Relaxed structures from a DFT study of the etch step *Hf + *OH + HCl(g) → *Hf-Cl + H2O(g) (HCl turning OH into H2O) on amorphous HfO2 with 6.7 OH per nm²

They can include metastable forms and reference structures, such as a clean host or a free molecule. Learned potentials proposed many of the starting structures, and made any amorphous part.

A slab (ClH15Hf28O63), relaxed in r2SCAN+rVV10 with the first 49 atoms held:
107
Lattice="11.0452 0 0 -0.3012 10.8186 0 0 0 27.5" pbc="T T F"
H 3.936 6.808 6
O 4.147 7.473 6.655
H 0.503 1.544 7.021
H 2.618 3.776 7.005
O 1.034 0.885 7.479
O 1.971 3.436 7.627
H 6.892 8.544 7.691
O 1.544 9.102 7.869
O 9.528 8.735 8.066
Hf 3.057 7.979 8.209
H 4.377 10.627 8.22
O 2.018 6.307 8.3
O 4.565 9.685 8.312
O 6.901 8.257 8.61
Hf -0.088 9.996 8.559
O 10.165 4.413 8.75
Hf 2.333 1.742 8.914
O 4.261 1.958 8.916
Hf 1.026 4.792 8.981
H 6.879 6.044 8.958
O 9.872 0.572 9.287
O 6.962 5.309 9.578
O 7.571 2.533 9.751
Hf 8.725 8.243 9.782
O 1.72 0.124 9.932
Hf 5.617 9.168 10.042
O 1.548 3.061 10.13
Hf 8.717 4.309 10.109
O 3.958 7.954 10.117
Hf 5.618 2.347 10.356
O 9.403 6.454 10.389
O 10.53 9.066 10.431
O 5.564 0.263 10.567
Hf 8.797 1.012 10.78
O 7.66 9.826 10.836
O 0.983 5.385 10.872
O 5.046 4.194 10.951
O 6.887 7.56 10.973
O 9.74 2.813 11.215
Hf 6.206 5.764 11.69
O 1.466 8.172 11.661
Hf 0.733 10.249 11.7
Hf -0.152 6.857 11.828
Hf 0.517 3.438 11.92
O 7.726 4.499 11.956
O 4.279 2.079 12.061
O 6.846 1.814 12.203
Hf 3.387 7.977 12.179
O 5.192 9.052 12.168
O 9.96 0.164 12.261
O 0.985 1.478 12.337
O 4.173 6.11 12.33
O 2.803 10.171 12.545
Hf 5.152 0.297 12.637
O 10.297 5.04 12.595
Hf 7.385 8.696 12.748
Hf 4.033 4.001 12.754
O 9.412 8.091 12.794
O 2.095 3.872 13.152
O 6.735 6.885 13.467
O 6.687 10.457 13.497
Hf 7.481 3.118 13.619
O 5.77 4.24 13.609
O 0.457 9.911 13.734
O 0.402 6.858 13.92
Hf 10.787 1.06 13.989
O -0.068 3.154 14.202
O 8.859 1.724 14.264
O 3.024 8.11 14.25
O 4.418 0.196 14.521
Hf 10.229 5.15 14.582
O 8.287 4.698 14.795
Hf 10.165 8.599 14.757
O 7.944 8.76 14.836
Hf 2.257 10.096 14.776
H 5.804 4.866 14.889
O 3.192 5.187 15.027
O 1.569 1.243 15.071
O 6.56 1.873 15.115
Hf 1.865 3.332 15.117
Hf 7.909 0.129 15.151
O 3.881 2.861 15.329
Hf 7.434 6.702 15.379
Hf 1.93 6.813 15.381
O 9.626 10.518 15.386
O 9.473 6.836 15.617
O 0.756 5.017 15.829
O 5.893 5.305 15.819
O 0.987 8.611 15.857
Hf 4.927 1.314 16.125
O 3.132 10.655 16.685
O 6.232 10.687 16.7
Hf 4.241 4.692 16.783
O 6.645 7.631 16.953
H 6.137 9.768 17.015
O 2.956 6.434 17.169
O 2.277 3.594 17.355
H 2.611 10.814 17.491
O 4.997 2.829 17.638
H 6.084 7.134 17.569
H 1.594 4.209 17.663
H 3.147 6.89 17.994
H 2.374 2.72 18.124
H 4.728 2.623 18.544
O 4.935 5.555 18.461
H 5.604 5.136 19.006
Cl 2.58 1.541 19.18

A slab (ClH15Hf28O63), relaxed in r2SCAN+rVV10 with the first 49 atoms held:
107
Lattice="11.0452 0 0 -0.3012 10.8186 0 0 0 27.5" pbc="T T F"
H 3.936 6.808 6
O 4.147 7.473 6.655
H 0.503 1.544 7.021
H 2.618 3.776 7.005
O 1.034 0.885 7.479
O 1.971 3.436 7.627
H 6.892 8.544 7.691
O 1.544 9.102 7.869
O 9.528 8.735 8.066
Hf 3.057 7.979 8.209
H 4.377 10.627 8.22
O 2.018 6.307 8.3
O 4.565 9.685 8.312
O 6.901 8.257 8.61
Hf -0.088 9.996 8.559
O 10.165 4.413 8.75
Hf 2.333 1.742 8.914
O 4.261 1.958 8.916
Hf 1.026 4.792 8.981
H 6.879 6.044 8.958
O 9.872 0.572 9.287
O 6.962 5.309 9.578
O 7.571 2.533 9.751
Hf 8.725 8.243 9.782
O 1.72 0.124 9.932
Hf 5.617 9.168 10.042
O 1.548 3.061 10.13
Hf 8.717 4.309 10.109
O 3.958 7.954 10.117
Hf 5.618 2.347 10.356
O 9.403 6.454 10.389
O 10.53 9.066 10.431
O 5.564 0.263 10.567
Hf 8.797 1.012 10.78
O 7.66 9.826 10.836
O 0.983 5.385 10.872
O 5.046 4.194 10.951
O 6.887 7.56 10.973
O 9.74 2.813 11.215
Hf 6.206 5.764 11.69
O 1.466 8.172 11.661
Hf 0.733 10.249 11.7
Hf -0.152 6.857 11.828
Hf 0.517 3.438 11.92
O 7.726 4.499 11.956
O 4.279 2.079 12.061
O 6.846 1.814 12.203
Hf 3.387 7.977 12.179
O 5.192 9.052 12.168
O 9.961 0.166 12.26
O 0.986 1.48 12.34
O 4.172 6.11 12.332
O 2.799 10.175 12.546
Hf 5.155 0.297 12.636
O 10.294 5.038 12.592
Hf 7.384 8.695 12.746
Hf 4.031 3.998 12.758
O 9.408 8.093 12.792
O 2.092 3.886 13.162
O 6.735 6.883 13.467
O 6.693 10.458 13.487
Hf 7.473 3.121 13.618
O 5.765 4.244 13.62
O 0.454 9.907 13.731
O 0.394 6.861 13.912
Hf 10.788 1.062 13.989
O -0.068 3.154 14.212
O 3.02 8.107 14.243
O 8.86 1.728 14.263
O 4.431 0.157 14.525
Hf 10.223 5.147 14.578
O 8.278 4.699 14.804
Hf 10.159 8.599 14.754
O 7.938 8.758 14.837
Hf 2.252 10.092 14.771
H 5.779 4.885 14.927
Hf 7.911 0.13 15.144
O 1.568 1.232 15.073
O 6.558 1.86 15.092
Hf 1.865 3.33 15.144
O 3.193 5.189 15.057
O 3.878 2.843 15.317
Hf 7.433 6.694 15.377
Hf 1.923 6.806 15.363
O 9.626 10.518 15.386
O 9.47 6.835 15.61
O 0.744 5.035 15.823
O 5.87 5.33 15.848
O 0.988 8.61 15.857
Hf 4.926 1.313 16.105
O 3.121 10.666 16.696
O 6.245 10.697 16.709
Hf 4.21 4.689 16.824
O 6.691 7.636 16.98
H 6.158 9.777 17.021
O 2.947 6.479 17.176
O 2.302 3.611 17.306
H 2.554 10.813 17.468
O 5.004 2.807 17.596
H 1.617 4.232 17.592
H 6.192 7.096 17.606
H 3.007 7.027 17.959
H 2.269 2.479 18.287
H 5.372 2.914 18.477
O 4.961 5.315 18.562
Cl 2.171 1.444 19.188
H 4.723 5.908 19.273

A slab (ClH15Hf28O63), relaxed in r2SCAN+rVV10 with the first 49 atoms held:
107
Lattice="11.0452 0 0 -0.3012 10.8186 0 0 0 27.5" pbc="T T F"
H 3.936 6.808 6
O 4.147 7.473 6.655
H 0.503 1.544 7.021
H 2.618 3.776 7.005
O 1.034 0.885 7.479
O 1.971 3.436 7.627
H 6.892 8.544 7.691
O 1.544 9.102 7.869
O 9.528 8.735 8.066
Hf 3.057 7.979 8.209
H 4.377 10.627 8.22
O 2.018 6.307 8.3
O 4.565 9.685 8.312
O 6.901 8.257 8.61
Hf -0.088 9.996 8.559
O 10.165 4.413 8.75
Hf 2.333 1.742 8.914
O 4.261 1.958 8.916
Hf 1.026 4.792 8.981
H 6.879 6.044 8.958
O 9.872 0.572 9.287
O 6.962 5.309 9.578
O 7.571 2.533 9.751
Hf 8.725 8.243 9.782
O 1.72 0.124 9.932
Hf 5.617 9.168 10.042
O 1.548 3.061 10.13
Hf 8.717 4.309 10.109
O 3.958 7.954 10.117
Hf 5.618 2.347 10.356
O 9.403 6.454 10.389
O 10.53 9.066 10.431
O 5.564 0.263 10.567
Hf 8.797 1.012 10.78
O 7.66 9.826 10.836
O 0.983 5.385 10.872
O 5.046 4.194 10.951
O 6.887 7.56 10.973
O 9.74 2.813 11.215
Hf 6.206 5.764 11.69
O 1.466 8.172 11.661
Hf 0.733 10.249 11.7
Hf -0.152 6.857 11.828
Hf 0.517 3.438 11.92
O 7.726 4.499 11.956
O 4.279 2.079 12.061
O 6.846 1.814 12.203
Hf 3.387 7.977 12.179
O 5.192 9.052 12.168
O 9.986 0.174 12.239
O 4.186 6.126 12.347
O 1.009 1.499 12.352
O 10.284 5.05 12.599
O 2.788 10.173 12.56
Hf 5.2 0.3 12.653
Hf 4.026 3.961 12.792
O 9.409 8.108 12.795
Hf 7.386 8.733 12.756
O 2.058 4.039 13.146
O 6.765 6.901 13.467
O 6.706 10.465 13.55
Hf 7.461 3.134 13.603
O 5.788 4.31 13.61
O 0.451 9.907 13.724
O 0.378 6.87 13.934
Hf 10.777 1.071 13.979
O 8.839 1.74 14.234
O -0.078 3.166 14.187
O 2.995 8.097 14.254
O 4.449 0.055 14.538
Hf 10.218 5.15 14.584
Hf 10.15 8.599 14.743
Hf 2.241 10.061 14.748
O 3.83 2.823 14.762
O 8.269 4.719 14.794
H 5.788 4.916 14.915
O 7.958 8.758 14.863
O 6.453 1.821 15.034
O 1.539 1.259 15.076
Hf 1.833 3.353 15.084
O 3.226 5.249 15.139
Hf 7.951 0.196 15.254
Hf 7.438 6.716 15.342
O 9.642 10.521 15.342
Hf 1.892 6.814 15.394
O 9.465 6.835 15.635
O 0.754 5.014 15.826
O 5.883 5.379 15.84
Hf 4.7 1.517 15.891
O 0.985 8.632 15.868
O 3.34 0.013 16.691
O 6.144 10.186 16.69
H 6.228 9.093 16.779
Hf 4.225 4.886 16.883
O 6.526 7.755 16.884
O 2.678 3.355 17.095
O 2.875 6.546 17.244
H 2.656 0.201 17.34
O 5.238 3.016 17.353
H 6.205 3.025 17.449
Cl 8.3 1.46 17.493
H 5.963 7.269 17.512
H 6.478 10.542 17.531
H 2.066 3.394 17.836
H 2.98 7.066 18.044
O 4.977 5.829 18.5
H 5.663 5.412 19.028

A slab (ClH13Hf28O62), relaxed in r2SCAN+rVV10 with the first 49 atoms held:
104
Lattice="11.0452 0 0 -0.3012 10.8186 0 0 0 27.5" pbc="T T F"
H 3.936 6.808 6
O 4.147 7.473 6.655
H 0.503 1.544 7.021
H 2.618 3.776 7.005
O 1.034 0.885 7.479
O 1.971 3.436 7.627
H 6.892 8.544 7.691
O 1.544 9.102 7.869
O 9.528 8.735 8.066
Hf 3.057 7.979 8.209
H 4.377 10.627 8.22
O 2.018 6.307 8.3
O 4.565 9.685 8.312
O 6.901 8.257 8.61
Hf -0.088 9.996 8.559
O 10.165 4.413 8.75
Hf 2.333 1.742 8.914
O 4.261 1.958 8.916
Hf 1.026 4.792 8.981
H 6.879 6.044 8.958
O 9.872 0.572 9.287
O 6.962 5.309 9.578
O 7.571 2.533 9.751
Hf 8.725 8.243 9.782
O 1.72 0.124 9.932
Hf 5.617 9.168 10.042
O 1.548 3.061 10.13
Hf 8.717 4.309 10.109
O 3.958 7.954 10.117
Hf 5.618 2.347 10.356
O 9.403 6.454 10.389
O 10.53 9.066 10.431
O 5.564 0.263 10.567
Hf 8.797 1.012 10.78
O 7.66 9.826 10.836
O 0.983 5.385 10.872
O 5.046 4.194 10.951
O 6.887 7.56 10.973
O 9.74 2.813 11.215
Hf 6.206 5.764 11.69
O 1.466 8.172 11.661
Hf 0.733 10.249 11.7
Hf -0.152 6.857 11.828
Hf 0.517 3.438 11.92
O 7.726 4.499 11.956
O 4.279 2.079 12.061
O 6.846 1.814 12.203
Hf 3.387 7.977 12.179
O 5.192 9.052 12.168
O 9.932 0.136 12.271
O 0.955 1.447 12.316
O 4.172 6.11 12.327
O 10.306 5.031 12.608
O 2.829 10.164 12.579
Hf 5.151 0.319 12.684
Hf 4.023 4.038 12.708
Hf 7.392 8.69 12.738
O 9.433 8.066 12.799
O 2.125 3.701 13.131
O 6.749 6.872 13.455
O 6.673 10.43 13.503
Hf 7.42 3.077 13.691
O 5.684 4.16 13.71
O 0.465 9.874 13.725
O 0.453 6.79 13.916
Hf 10.763 1.029 13.979
O -0.083 3.129 14.184
O 3.064 8.068 14.237
O 8.849 1.722 14.286
O 4.342 0.429 14.561
Hf 10.243 5.116 14.6
Hf 2.288 10.13 14.744
O 8.28 4.704 14.794
Hf 10.202 8.579 14.76
O 7.968 8.741 14.814
O 3.232 4.96 14.95
H 5.755 5.045 14.935
O 1.547 1.189 15.038
O 6.513 1.79 15.11
Hf 1.841 3.297 15.082
Hf 7.899 0.113 15.15
Hf 7.48 6.74 15.379
Hf 1.996 6.787 15.358
O 9.635 10.492 15.381
O 9.522 6.812 15.614
O 5.827 5.548 15.819
O 1.006 8.515 15.849
O 0.82 4.919 15.851
O 3.496 2.74 16.185
Hf 4.964 1.236 16.41
O 3.194 10.412 16.619
O 6.273 10.588 16.685
Hf 4.304 4.561 16.764
O 3.183 6.479 17.036
O 6.857 7.728 17.015
H 6.256 9.684 17.056
O 5.782 3.125 17.248
H 2.832 10.243 17.493
H 6.308 7.324 17.691
H 3.011 6.611 17.974
H 5.876 2.983 18.198
O 3.86 4.657 18.686
Cl 4.628 1.029 18.905
H 3.952 3.901 19.275
